{"compound": "O2(ads) → 2 O(ads) on Ru(0001) covered with 5.9 C2H5 nm⁻²", "system": "in-plane cell area 1.02 nm²", "method": "RPBE//rev-vdW-DF2", "remark": "no saddle was found on the path", "height of the proposed path's energy maximum above the individually adsorbed products [eV]": 3.96}